AlFe₂ (P3̄m1) by EAM (force field) => mean atomic volume 12.7 Å³/atom
CdS (P6₃mc), pressurized to 3 GPa by PBEsol => change in cell volume -4.309 %